Co native oxide surface model: wurtzite CoO(0001), 5.7 OH/nm², all bridging, reaction Ru(EtCp)2 → C14H17Ru* + H* (by C-H scission; Ru(EtCp)2 = bis(ethylcyclopentadienyl)ruthenium) at a full inhibitor layer of butanethiol (bound by BuSH + OH* → C4H9S* + H2O; 5.7 per nm²), less one molecule per cell,, 1.40 nm² cell, gas at 10 Pa
functional: transition-state theory on rev-vdW-DF2//r²SCAN+rVV10
remark: not checked against measurements; from a constrained structure, not a true saddle; this method nearly closes the oxide's gap; with estimated vibrations
Arrhenius activation energy of the reaction from the adsorbed state (250 °C): 3.19 eV
log10 of the rate constant of the reaction from the adsorbed state in s⁻¹ (250 °C): -17.6
log10 of the reaction probability per collision (250 °C): -31.9

wurtzite Al0.67Sc0.33N doped with 8.33% B on the cation sites, (0001) film at 0% biaxial strain, one quasi-random Al28Sc16B4N48 cell, uniform polarization reversal through the layered hexagonal structure
functional: r²SCAN
remark: the same calculation in r2SCAN+rVV10 missed its lab check; real films switch at far lower fields
intrinsic coercive field from the path's steepest slope (forward): 25.7 MV/cm
intrinsic coercive field from the path's steepest slope (backward): 30.3 MV/cm

a-InGaZnO (In:Ga:Zn = 1:1:4), Zn atom (bonded to 4 O; 3.13 Å from the defect) at interstitial H (charge +1; as a hydroxyl; nearest metals Zn at 2.4 Å, Ga at 2.5 Å, Zn at 2.7 Å, Zn at 2.7 Å and Zn at 2.7 Å)
functional: r²SCAN
remark: not checked against measurements; a learned potential made the glass; includes a lasting rearrangement of the glass; without the cell's charged background, about 0.2 eV higher per unit of positive charge; with the core hole its sign may differ
initial-state Zn 1s binding-energy shift (relative to its element's mean in the defect-free film): 0.07 eV
initial-state Zn 1s binding-energy shift (relative to the same atom without the defect): -0.03 eV

pristine W(110), C atom (in C8H10O2Ru; bonded to 3 C and Ru; one of 2 alike) of reacted tricarbonyl(2,3-dimethylbutadiene)ruthenium (split into C8H10O2Ru (on W) and CO (on W)), coverage 0.88 per nm²
functional: r²SCAN+rVV10
remark: other products may be lower
shortest bond length C-C: 1.41 Å
longest bond length C-C: 1.50 Å
bond length C-Ru: 2.22 Å
height above the adsorbate-free surface's top heavy atom: 4.2 Å

α-aluminium oxide, molybdenum substitutional on aluminum (MoAl), neutral, 3 unpaired electrons, 1e20 defects/cm³
functional: r²SCAN + T-matrix and Boltzmann transport
remark: this method missed its lab check; leaves out scattering by the defect's spin or reorientation
lattice thermal conductivity at 300 K (perpendicular to c): 30.3 W/(m K)
lattice thermal conductivity at 300 K (along c): 30.9 W/(m K)

N DB with three Ga back bonds near the HfO2/(0001) GaN interface, 1.1 Å into the GaN from interface 2, the N face, (000-1), of GaN against HfO2, total charge 0, reaction: N• + H2 → N-H + H
functional: HISS
remark: one path at one site in one model; the released atom ends up bonded, not free; may include a change elsewhere in the stack; not checked against measurements
reverse barrier: 1.54 eV

tetragonal (P42/nmc) HfO2 with La on 6.25% of the cation sites and Nb on 6.25% of the cation sites, clamped to the polar phase's (001) plane at -2% biaxial strain, in its own lowest orientation, one quasi-random Hf28La2Nb2O64 cell
functional: r²SCAN
remark: the same calculation in r2SCAN+rVV10 missed its lab check; the tetragonal cell is distorted, and is tetragonal only on average
mean static permittivity (at fixed strain): 27.1
static permittivity normal to the film (at fixed strain, with its fourfold axis along the film's normal): 18.7
lowest principal static permittivity (at fixed strain): 18.5
middle principal static permittivity (at fixed strain): 29.2
highest principal static permittivity (at fixed strain): 33.5

the gas-phase reaction Pt(CH3)3Cp → Pt(CH3)2Cp + CH3
functional: ωB97M(2)//PBE0-D3(BJ)
remark: not checked against measurements
reaction enthalpy at 298 K: 230.4 kJ/mol

BH2I* → BHI* + H* on Mo(321)
functional: harmonic transition-state theory on rev-vdW-DF2
remark: this method missed its lab check on barriers
log10 of the forward rate constant in s⁻¹ (200 °C): 7.1
log10 of the forward rate constant in s⁻¹ (300 °C): 8.2
log10 of the forward rate constant in s⁻¹ (400 °C): 8.9
log10 of the backward rate constant in s⁻¹ (300 °C, per site at unit coverages): 8.5
log10 of the reaction probability per collision from the gas (300 °C): 0.0

InGaZnO4 (indium gallium zinc oxide) (P2/m, No. 10), tungsten–nitrogen defect pair (WIn–NO), Ga and Zn ordered in rows, charge +2, on the In site with 6 O at 2.17 to 2.23 Å and the O site with 1 Ga at 1.94 Å and 3 In at 2.21 to 2.23 Å
functional: r²SCAN
remark: such values missed their lab check
initial-state O 1s binding-energy shift from the perfect crystal (mean over 2 atoms 3.6 Å from the defect's centre): 0.53 eV

reaction cyclo[CH2CH2CH2CH2CH2]* → cyclo[CH2CH2CH2CH2CH]* + H* on Si-terminated ZrSi2(021) (axes c < a < b)
functional: rev-vdW-DF2
remark: this method missed its lab check; the barrier may be too low, as DFT didn't follow the whole path
activation barrier from the adsorbed reactant: 1.16 eV
energy of the transition state relative to the gas-phase reactant: 0.75 eV

the reaction SiCl3* → SiCl2* + Cl* on Si-terminated C54-TiSi2(111)
functional: r²SCAN+rVV10//rev-vdW-DF2
remark: the same calculation in rev-vdW-DF2 missed its lab check
activation barrier from the adsorbed reactant: 0.22 eV

hexagonal boron nitride, hydrogen–vacancy defect pair (H_i–V_B), at the measured lattice, charge -1, C2v symmetry, local vibrational mode: the only one, mainly a stretch of N-H
functional: r²SCAN
harmonic wavenumber: 3254 cm-1
harmonic wavenumber (D in place of the defect's H): 2385 cm-1
harmonic wavenumber (¹⁵N in place of ¹⁴N at an N 1.02 Å from the defect's H): 3247 cm-1

β-Si3N4(0001) with 6.0 NH2 and 6.0 NH per nm², C atom (in C6H18N3Ti; bonded to 3 H and N; one of 6 alike) of the adsorbed product of the step N-H* + Ti(NMe2)4 → N-Ti(NMe2)3* + HNMe2, coverage 0.67 per nm²
functional: HSE06 ΔSCF on r²SCAN+rVV10 geometries
remark: its lab check passed, but had no case like this; the product may have lower forms
core-level C 1s binding energy (from the vacuum level of the adsorbate-free surface, calibrated to one measured line): 289.95 eV

Rh (metallic rhodium) (Fm-3m, No. 225), phosphorus on the rhodium sublattice at the γus configuration for (111) slip by 1/6[11-2]
functional: RPBE on r²SCAN geometries
remark: not checked against measurements
segregation energy (on the site nearest the fault plane, negative if bound): -0.282 eV

amorphous ternary oxide containing indium and gallium in a mole ratio of 3 to 1, O atom (neighbours Ga at 1.86 Å (which has 4 O), In at 2.20 Å (5 O), In at 2.20 Å (6 O), In at 2.25 Å (5 O)), defect-free, quenched sample 4, 1 eV broadening, energy scale calibrated to ZnO's measured peak
functional: r²SCAN with a full core hole
remark: such values missed their lab check; a learned potential made the glass
onset of the O K-edge absorption (where the cross-section reaches 0.25 Mb): 532.16 eV
centroid of the O K-edge absorption (over 528 to 548 eV): 538.24 eV
peak energy of the O K-edge absorption (1st of 2 peaks): 534.5 eV
peak energy of the O K-edge absorption (2nd of 2 peaks): 538.8 eV

decomposition of chemisorbed or physisorbed CH3N to surface-bound CH2N and H on Al/Co-terminated CoAl(110)
functional: optB88-vdW//rev-vdW-DF2
remark: the same calculation in rev-vdW-DF2 missed its lab check
activation barrier from the adsorbed reactant: 0.47 eV

gas-phase reaction GaH3(CO) → GaH3 + CO
functional: PBE0-D3(BJ)
remark: this method missed its lab check
bond dissociation enthalpy at 298 K: 38.3 kJ/mol
reaction entropy at 298 K and 1 bar: 118 J/(mol K)

Ga2O3 in the amorphous phase, Ga atom (neighbours O at 1.87, 2.01, 2.04 and 2.05 Å; H at 1.52 Å; nearest metal Ga at 3.10 Å; 1.52 Å from the defect) at an O vacancy holding two H (charge 0; as two H on metals; the missing O was bonded to 3 Ga; nearest metals Ga at 1.8 Å, Ga at 1.8 Å, Ga at 2.5 Å, Ga at 3.1 Å and Ga at 3.5 Å)
functional: r²SCAN
remark: not checked against measurements; a learned potential made the glass; with the core hole its sign may differ
initial-state Ga 1s binding-energy shift (relative to its element's mean in the defect-free film): -0.29 eV
initial-state Ga 1s binding-energy shift (relative to the same atom without the defect): -0.49 eV

atomic oxygen adsorbed as a layer on Si-terminated Mo5Si3(110), 1.01 nm² cell
functional: rev-vdW-DF2
remark: the surface itself rearranges; lies above a mixture of thinner and denser layers in rev-vdW-DF2
work function (13.9 per nm²): 5.70 eV
mean Bader charge per adsorbate (13.9 per nm²): -1.48 e
work function (15.9 per nm²): 5.53 eV
mean Bader charge per adsorbate (15.9 per nm²): -1.48 e

gas-phase reaction SiF3(Me-amd) → SiF2(Me-amd) + F, Me-amd: N,N'-dimethylacetamidinato
functional: a collision-limit estimate on ωB97M-V//PBE0-D3(BJ)
remark: not checked against measurements
log10 of an upper bound on the high-pressure rate constant in s⁻¹ (200 °C): -56.5
log10 of an upper bound on the high-pressure rate constant in s⁻¹ (300 °C): -43.5
log10 of an upper bound on the high-pressure rate constant in s⁻¹ (400 °C): -34.3

amorphous In-Ga-Zn oxide (In:Ga:Zn = 1:1:2), Zn atom (bonded to 5 O; 3.28 Å from the defect) at an O vacancy holding one H (charge +1; as H on metal; the missing O was bonded to 2 In and 2 Zn; nearest metals Zn at 1.9 Å, In at 2.1 Å, In at 2.5 Å, Zn at 3.0 Å and Ga at 3.4 Å)
functional: r²SCAN
remark: such values missed their lab check; a learned potential made the glass
quadrupole coupling C_Q of ⁶⁷Zn: -27.6 MHz
field-gradient asymmetry η: 0.48

Rh grown pseudomorphically on Au(111)
functional: r²SCAN+rVV10
remark: this method missed its lab check on wetting
energy per atom to add monolayer 1 from the unstrained bulk metal (negative if it wets): 1.06 eV
energy per atom to add monolayer 2 from the unstrained bulk metal: -0.03 eV
energy per atom to add monolayer 3 from the unstrained bulk metal: 0.19 eV
change in surface energy from the first monolayer, against the bulk metal: 2.34 J/m²
binding energy per atom of the first monolayer against free atoms (positive if bound): 4.73 eV
energy per atom to bury the first monolayer under the substrate's top layer: -0.50 eV

wurtzite AlN doped with 4.17% Gd on the cation sites, stress-free, one quasi-random Al46Gd2N48 cell, single domain
functional: GGA-PBEsol
remark: the same calculation in r2SCAN+rVV10 missed its lab check
piezoelectric constant d33: 6.9 pm/V
piezoelectric constant d31: -2.9 pm/V
piezoelectric constant d15: -3.6 pm/V
piezoelectric constant d33,f of a clamped film (along c): 4.93 pm/V